ordered InP0.4Sb0.6 (Immm), (010)-oriented surface, 5.8 Å film
functional: DFT-PBEsol
N(E) within ~0.2 eV of EF: 0.562 states/eV per atom

Cs2MgCl4 (I4/mmm), (100)-oriented surface, 10.1 Å film
functional: hybrid DFT (HSE06)
calculated minimum direct energy gap: 5.739 eV